First-principles data

Calculations on the perovskite modification of BiAlO3 (R3c phase, no external stress, a ≤ b ≤ c in pseudocubic notation) with LDA (remark: not checked against measurements) yield an average polar displacement of Al along a of 0.077 Å, a b component of the average Al polar displacement of 0.077 Å and a mean polar displacement Δ_Al along c of 0.077 Å.